DFT results

Interstitial Ta in diamond cubic Si (Fd-3m) (charge 0, spin 1/2, about C3v symmetry, nucleus: Si with 4 Si at 2.35 to 2.36 Å, 6.09 Å from the atom with the most spin, mean of 6 alike) was studied in DD-PBE0 on HSE06 geometries (remark: sensitive to the k-mesh; the isotropic part lacks core polarization), where its ²⁹Si isotropic hyperfine coupling constant equals -7.54 MHz and its anisotropic part b of the silicon-29 hyperfine interaction (where A∥ = a + 2b) equals -0.53 MHz.
Pt substituting for Si in β-silicon nitride (charge -1, spin 1/2, about C1 symmetry, nucleus: Si with 4 N at 1.66 to 1.75 Å, 3.18 Å from the atom with the most spin, mean of 2 alike) was studied in DD-PBE0 on HSE06 geometries (remark: the isotropic part lacks core polarization), where its ²⁹Si isotropic hyperfine coupling constant equals 9.85 MHz and its anisotropic part b of the silicon-29 hyperfine interaction (where A∥ = a + 2b) equals -1.13 MHz.
W substituting for Si in 4H-silicon carbide (4H polytype, charge -1, spin 3/2, on the hexagonal site of Si, about C3v symmetry, nucleus: Si with 4 C at 1.85 to 1.90 Å, 3.05 Å from the atom with the most spin, mean of 3 alike) was studied in PBEsol on HSE06 geometries (remark: a mean over unlike nuclei or directions; the isotropic part lacks core polarization), where its ²⁹Si isotropic hyperfine coupling constant equals -25.4 MHz and its anisotropic part b of the silicon-29 hyperfine interaction (where A∥ = a + 2b) equals 0.63 MHz.